First-principles data

We ran SG4 on Cd substituting for In (12-fold site) in LaAuIn5 (P4/mmm) (1 in 20) and found that its density of states within about 0.4 eV of the Fermi level is 0.444 states/eV per atom.
When Ir substituting for Co in CoNi2Zn (I4/mmm) (1 in 8) is calculated with DFT-r2SCAN, the substitution energy is 0.05 eV.